Simulation summary

| Crystal | Space group | Case | Theory | Remark | Result |
|---|---|---|---|---|---|
| amorphous HfAl2O5 | - | reaction Hf-O + NH3 → Hf-NH2 + H-O of one molecule with one Hf-O bond, at one 1.95 Å bond picked for a low transition state, with the attacked Hf bonded to 6 O, and the leaving O to 1 Al and 1 Hf at an angle of 161° to the bond | rev-vdW-DF2 on r2SCAN+rVV10 geometries | barely checked against measurements; a learned potential made the glass; other bonds change too; probably about 0.2 eV too low, to judge by coupled cluster on molecules; the search is unsure in glasses with a metal; next to no barrier is left with zero-point energy; the attacked bond doesn't fully break | activation barrier (from the molecule's lowest state beside the bond) 0.04 eV |
| sapphire (Al<sub>2</sub>O<sub>3</sub>) | - | aluminum-site technetium, charge -1, spin 1/2, about C3 symmetry, nucleus: Al with 6 O at 1.84 to 2.02 Å, 2.76 Å from the atom with the most spin, mean of 3 alike | HSE06 hybrid DFT | the isotropic part lacks core polarization | principal ²⁷Al hyperfine value (smallest in size) 0.67 MHz; principal ²⁷Al hyperfine value (middle in size) 0.77 MHz; principal ²⁷Al hyperfine value (largest in size) 2.77 MHz |
| gas-phase reaction SiF(OCH<sub>3</sub>)<sub>3</sub> + HF → SiF<sub>2</sub>(OCH<sub>3</sub>)<sub>2</sub> + CH<sub>3</sub>OH | - | - | ωB97M-V//ωB97X-D3(BJ) | - | Eckart tunneling factor at the highest transition state (100 °C) 1.2; Eckart tunneling factor at the highest transition state (200 °C) 1.1; Eckart tunneling factor at the highest transition state (300 °C) 1.1; Eckart tunneling factor at the highest transition state (400 °C) 1.1 |
| a-In-Zn-O (cation ratio In:Zn = 1:2) | - | O atom (of a hydroxyl; neighbours Zn at 1.88 Å (which has 4 O), In at 2.13 Å (5 O); H at 1.016 Å; 1.02 Å from the defect) at interstitial H (charge +1; as a hydroxyl; nearest metals Zn at 2.3 Å, In at 2.7 Å, Zn at 2.8 Å, In at 2.9 Å and Zn at 3.0 Å) | r2SCAN meta-GGA | not checked against measurements; a learned potential made the glass; includes a lasting rearrangement of the glass; without the cell's charged background, about 0.2 eV higher per unit of positive charge; with the core hole its sign may differ | initial-state O 1s binding-energy shift (relative to its element's mean in the defect-free film) 0.34 eV; initial-state O 1s binding-energy shift (relative to the same atom without the defect) 0.68 eV |
| rhodium thermal ALD on a Rh(211) substrate with [Rh(hfac)(CO)<sub>2</sub>] as precursor and O<sub>3</sub> and H<sub>2</sub> as first and second co-reactants | - | doses: 10 Pa for 2 s then 100 Pa for 10 s then 100 Pa for 10 s, with 5 s purges, hfac: hexafluoroacetylacetonate | a mean-field microkinetic model on rev-vdW-DF2 (worse than guessing on published processes) | this model missed its lab check; every site acts as a step edge in the model; the precursor already loosens a ligand as it lands; the model has no sink for the precursor's carbon, so any that stays limits growth; saturation is unsure, as dense layers rebuild the surface; self-limited growth | net Rh growth per cycle (200 °C) 3.9 atoms/nm²; net Rh growth per cycle (300 °C) 4.0 atoms/nm²; net Rh growth per cycle (400 °C) 4.5 atoms/nm² |
| reaction Mo(C6H6)2* → Mo(cyclo[CCHCHCHCHCH])(C6H6)* + H* on Mo(321) precovered with 10.8 O per nm² | - | 1.67 nm² cell | r2SCAN+rVV10//rev-vdW-DF2 | the same calculation in rev-vdW-DF2 missed its lab check on clean surfaces' barriers; the clean surface was searched harder than the layer; it binds differently on the clean surface | energy of the transition state less that on the clean surface, both relative to the gas 4.61 eV |
| third intermediate in the aqueous cleavage of the Sn-O bond of Sn(CH3)(OH)2-OSn(OH)2CH3 (a cluster model of a tin-oxo resist) by HF2⁻ with NH4⁺ | - | 3 further explicit waters, etchant at 1 mol/L, its parts already together, a path on which the metal first binds the new group; at this point: with the bond whole and a new group other than water on the metal | ωB97M-V/SMD//B3LYP-D4 | - | Sn-O Wiberg bond order (bond to the leaving group) 0.38 |
| cleavage of CH<sub>3</sub>CH* into CH<sub>3</sub>C* and H* on Al/Cu-terminated η2-CuAl(001) (setting with b shortest and a longest) | - | - | RPBE//rev-vdW-DF2 | - | activation barrier from the adsorbed reactant 1.78 eV |
| cubic Ir | Fm-3m | vacancy-assisted potassium migration, on Ir's site, paired with a vacancy of Ir | PBEsol on r2SCAN geometries | not checked against measurements | migration barrier (in all three dimensions) 2.67 eV; top of the highest hop in which the guest moves (above the lowest guest-vacancy pair) 0.13 eV; solute-vacancy binding energy (positive if they attract) 0.69 eV |
| gaseous AsH2(NH2) | - | name: aminoarsine | G0W0@ωB97X-D3(BJ)//ωB97X-D3(BJ) | not checked against measurements | binding energy of occupied level 6 (counted from the highest, with levels of like energy grouped) 20.1 eV; binding energy of occupied level 7 (counted from the highest, with levels of like energy grouped) 27.0 eV |
| bare (10-10) surface of AlN | - | ordered monolayer of the phosphonic acid C11H25O4P (R-PO(OH)2 → RPO3H* + H*, R = 11-hydroxyundecyl, H* on a surface anion), 3.24 molecules per nm², 1 per cell | rev-vdW-DF2 | this kind of calculation missed its lab check; protons moved, so the layer isn't quite the equation's product | monolayer thickness (from the uncoated surface's top atom to the molecules', not counting H) 12.0 Å |
| hexagonal GaN | - | gallium-site boron adjacent to nitrogen-site phosphorus, charge +1, spin 1/2, about Cs symmetry, nucleus: Ga with 4 N at 1.95 to 2.09 Å, 3.1 Å from the atom with the most spin | DD-PBE0 on HSE06 geometries | this charge is never the stable one; the isotropic part lacks core polarization | isotropic ⁶⁹Ga hyperfine coupling a -25.6 MHz; axial ⁶⁹Ga hyperfine coupling b (A∥ = a + 2b) 1.91 MHz |
| interstitial H near the interface of Hf0.5Zr0.5O2/SiO2 on Si(001) | - | 0.7 Å into the amorphous SiO2 from interface 2, the first interface of SiO2 with Hf0.5Zr0.5O2, bonded to 1 O at charge +1, bonded to 1 Hf at charge -1 | TASK | one site in one model; shallow levels aren't counted; its depth differs with its charge | stable charge with the Fermi level at the VBM of Si 1 e; stable charge with the Fermi level at the CBM of Si -1 e |
| gas-phase abstraction SiH(N(CH3)2)3 + NH2 → Si(N(CH3)2)3 + NH3 | - | - | ωB97M-V//ωB97X-D3(BJ) | - | Eckart tunneling factor at the highest transition state (100 °C) 1.8; Eckart tunneling factor at the highest transition state (200 °C) 1.5; Eckart tunneling factor at the highest transition state (300 °C) 1.3; Eckart tunneling factor at the highest transition state (400 °C) 1.2 |
| 4H-SiC | P6<sub>3</sub>mc | silicon-site boron adjacent to silicon-site germanium, 4H polytype, charge 0, spin 1/2, on the hexagonal site of Si and the hexagonal site of Si, about C1 symmetry, nucleus: B with 3 C at 1.64 to 1.67 Å, part of the defect, 2.42 Å from the atom with the most spin | r2SCAN on HSE06 geometries | - | quadrupole coupling eQVzz/h of ¹¹B 3.76 MHz; net spin on the atom (in its Voronoi cell) 0.015 electrons |
| Si<sub>22</sub>C<sub>22</sub>O<sub>33</sub>H<sub>66</sub> model of organosilicate glass (SiCOH) with a methyl-to-silicon ratio of 1 | - | reaction Si-O + CH3OH → Si-OCH3 + H-O of one molecule with one Si-O bond, at one 1.64 Å bond picked for a low transition state, with the attacked Si bonded to 3 O and 1 C, and the leaving O to 2 Si at an angle of 127° to the bond | r2SCAN+rVV10 | the glass is a bond-switching model | zero-point correction to the energy of the molecule beside the bond before it reacts (relative to the free gas and the empty glass) 0.04 eV; zero-point correction to the transition-state energy (relative to the free gas and the empty glass) -0.02 eV; zero-point correction to the reaction energy (from the free gas and the empty glass) 0.05 eV |
| amorphous-phase La<sub>2</sub>O<sub>3</sub> | - | reaction La-O + HBr → La-Br + H-O of one molecule with one La-O bond, at one 2.41 Å bond picked as typical, with the attacked La bonded to 6 O, and the leaving O to 4 La at angles of 95°, 98° and 110° to the bond, before the molecule comes | r2SCAN+rVV10 | a learned potential made the glass | Bader charge of the attacked La 2.06 e; Bader charge of the leaving O -1.40 e |
| hydroxylated (101) face of α-cristobalite SiO<sub>2</sub> with 4.9 OH nm⁻² present as single silanols | - | band of the torsion of OH bonded to Hf (one mode per cell) at the reacting site before the step Hf-O-H* + GaMe3 → Hf-O-GaMe2* + CH4 (earlier: HfCl4 binds at O-H and loses Cl as HCl, then H2O replaces the grafted group's Cl with OH, releasing HCl (three times)), 1.6 nm² cell | r2SCAN+rVV10 | less sure, as it couples to atoms that were held | share of the named motion in the band 76 % |
| a-In-Zn-O (cation ratio In:Zn = 1:3) | - | H atom (neighbours Zn at 1.63 Å (which has 4 O), Zn at 1.71 Å (4 O); nearest O at 2.35 and 2.51 Å) at an O vacancy with one H 2.1 Å away (charge -1; as H on metal; the missing O was bonded to 2 In and 2 Zn; the metals nearest to the vacant site are Zn at 1.7 Å, In at 2.0 Å, Zn at 2.3 Å, In at 2.6 Å and Zn at 2.6 Å) | HSE06 on r2SCAN geometries | such values missed their lab check, which had only other elements; a learned potential made the glass; it may ionize in a larger cell; metals trap two of the electrons, and in HSE06 such forms are almost never as stable as charge +1 | quadrupole coupling C_Q of ²H 0.092 MHz; field-gradient asymmetry η 0.08 |
| rutile TiO<sub>2</sub> | - | titanium-site ruthenium, net spin 2 μB at charge +2 and 3 μB at charge +1 | DD-r2SCAN + one-dimensional multiphonon theory with HSE06 coupling | depends on the cell's size; the host also self-traps holes; from an extrapolated curve; such values missed their lab check badly, and real capture can be far faster | direct multiphonon capture cross-section at 300 K (hole capture at charge +1) 1.3e-14 cm² |
| ordered Hf<sub>0.5</sub>Zr<sub>0.5</sub>O<sub>2</sub> | P-1 | zirconium-site erbium, an ordered alloy | HSE06 hybrid DFT | a charge may not be stable; the host's gap may be too narrow; not checked against measurements; 4f levels left out | transition level above valence band (+1/-1) 0.86 eV |
| a-In-Ga-O (cation ratio In:Ga = 1:5) | - | Ga atom (bonded to 5 O; to 4 O without the defect; 3.07 Å from the defect) at interstitial H (charge +1; as a hydroxyl; nearest metals Ga at 2.4 Å, Ga at 2.5 Å, Ga at 2.6 Å, Ga at 2.8 Å and Ga at 3.1 Å) | r2SCAN meta-GGA | not checked against measurements; a learned potential made the glass; includes a lasting rearrangement of the glass; without the cell's charged background, about 0.2 eV higher per unit of positive charge; with the core hole its sign may differ | initial-state Ga 1s binding-energy shift (relative to its element's mean in the defect-free film) 0.21 eV; initial-state Ga 1s binding-energy shift (relative to the same atom without the defect) -0.07 eV |
| the reaction AlH(CH3)2* + Ti(CH3)Cl3* → AlH(CH3)2Cl* + Ti(CH3)Cl2* on Al-terminated Al3Ti(110) | - | - | harmonic transition-state theory on rev-vdW-DF2 | this method missed its lab check on barriers | log10 of the forward rate constant in s⁻¹ (200 °C, per site at unit coverages) 8.0; log10 of the forward rate constant in s⁻¹ (300 °C, per site at unit coverages) 9.0; log10 of the forward rate constant in s⁻¹ (400 °C, per site at unit coverages) 9.6; log10 of the backward rate constant in s⁻¹ (300 °C, per site at unit coverages) 10.9 |
| perovskite-type SrTiO<sub>3</sub> in which barium replaces 4 of the strontium atoms in 8 formula units | - | one quasi-random cell, (111) film at 0% biaxial strain, space group Cc | DFT (PBEsol) | not checked against measurements; for one orientation of the dopants | lowest zone-center optical phonon (40-atom cell, no LO-TO splitting) 90 cm-1; highest zone-center optical phonon (40-atom cell, no LO-TO splitting) 798 cm-1 |
| monoclinic ZrO<sub>2</sub> (P21/c) in which aluminum takes 6.25% of the metal sites by successively filling neighboring metal planes normal to the polar phase's c axis and is compensated by vacancies at 1.56% of the oxygen positions | - | stress-free, Zr30Al2O63 cell | HSE06 on r2SCAN+rVV10 geometries | not checked against measurements | highest filled level relative to the polar Pca21 phase's (aligned at the anions) 0.04 eV; lowest empty level relative to the polar Pca21 phase's (aligned at the anions) -0.18 eV |
| the second transition state in the aqueous cleavage of the Zr-N bond of Zr(OH)3-NHZr(OH)3 (a cluster model of the oxidised surface of a nitride of Zr) by HF with H3O⁺ | - | 3 further explicit waters, etchant at 1 mol/L, its parts already together, a path on which the metal first binds the new group; at this point: Zr-N breaks and 2 H transfers | B3LYP-D4/C-PCM | - | Zr-N distance (bond to the leaving group) 3.012 Å; magnitude of the imaginary frequency 153 cm-1 |
| beta-Ga<sub>2</sub>O<sub>3</sub> | - | gallium-site iron adjacent to gallium-site lithium, charge -2, spin 5/2, on the Ga site with 6 O at a mean 2.00 Å and the Ga site with 6 O at a mean 2.00 Å, about C1 symmetry, nucleus: O with 2 Ga at 1.82 to 1.84 Å and 1 Fe at 1.99 Å, 1.99 Å from the atom with the most spin | HSE06 hybrid DFT | - | isotropic ¹⁷O hyperfine coupling a -15.5 MHz; axial ¹⁷O hyperfine coupling b (A∥ = a + 2b) -1.94 MHz; quadrupole coupling eQVzz/h of ¹⁷O 5.94 MHz; field-gradient asymmetry η 0.23; net spin on the atom (in its Voronoi cell) 0.092 electrons; net s spin on the atom (in its PAW sphere) 0.009 electrons |
| a-In-Ga-O (cation ratio In:Ga = 2:1) | - | Ga atom (bonded to 5 O at 1.90 to 2.00 Å), defect-free, quenched sample 7 | HSE06 on r2SCAN geometries | such values missed their lab check; a learned potential made the glass | quadrupole coupling C_Q of ⁷¹Ga 10.6 MHz |
| a-In-Ga-O (cation ratio In:Ga = 3:1) | - | In atom (bonded to 5 O; to 6 O without the defect; 3.60 Å from the defect) at interstitial H (charge -1; as a hydroxyl; nearest metals In at 2.5 Å, In at 2.5 Å, In at 2.8 Å, In at 3.0 Å and In at 3.3 Å) | r2SCAN meta-GGA | such values missed their lab check, which had only other elements; a learned potential made the glass; it may ionize in a larger cell; metals trap two of the electrons, and in HSE06 such forms are almost never as stable as charge +1; includes a lasting rearrangement of the glass; the sign means little, as η is near 1 | quadrupole coupling C_Q of ¹¹⁵In 139 MHz; field-gradient asymmetry η 0.94 |
| SiO<sub>2</sub> on silicon(001) strained 1.5% in biaxial tension | - | Si atom (bonded to 2 O at 1.62 to 1.66 Å and 2 Si at 2.37 to 2.42 Å; 3.8 Å from the defect's centre; 2.1 Å into the Si from the interface) at a Si vacancy (charge -1; spin moment 1 μB; 2.1 Å into the Si from the interface) in a stack | HSE06 ΔSCF | atoms' shifts narrowly missed their lab check; one small model of the interface; the mean of any spin-split line; atoms move off their sites; the frozen core made Si's shifts 12% too large in test molecules | core-level Si 2p binding-energy shift (relative to the same atom without the defect) 0.48 eV |
| a-Si:H (10% H, H<sub>12</sub>Si<sub>108</sub> cell) | - | reaction Si-Si + HCl → Si-Cl + H-Si of one molecule with one Si-Si bond, at one 2.43 Å bond picked for a low product, with the attacked Si bonded to 4 Si, and the leaving Si to 4 Si at angles of 62°, 91° and 119° to the bond, in the product | r2SCAN+rVV10 | a learned potential made the glass; the molecule falls apart with no barrier | Bader charge of the attacked Si 0.14 e; Bader charge of the leaving Si 0.70 e; Bader charge of the molecule's Cl -0.80 e; Bader charge of the transferred H -0.62 e |
| hydroxylated wurtzite ZnO(0001), with 5.6 bridging OH per nm² | - | O atom (in C2H7GaNO; bonded to H and Ga) of the adsorbed product of the step O-Ga(NMe2)2* + H2O → O-Ga(NMe2)(OH)* + HNMe2 (earlier: Ga(NMe2)3 monomer binds at O-H and loses NMe2 as HNMe2), coverage 0.92 per nm² | r2SCAN+rVV10 | the slab has an unscreened polarization field; the product may have lower forms | bond length O-H 0.96 Å; bond length O-Ga 1.81 Å; height above the adsorbate-free surface's top heavy atom 3.2 Å |